Computed values

When Ag$_{12}$Sn$_2$BiAs in I4/mmm, No. 139 is calculated with MACE-MPA-0 (machine-learned potential), the bulk modulus is 69 GPa.
We ran GGA-PBEsol on BaSr2FeO5 in Immm (spins alternating (001) planes) (remark: doubtful) and found that its net magnetic moment is 0.00 μB per atom.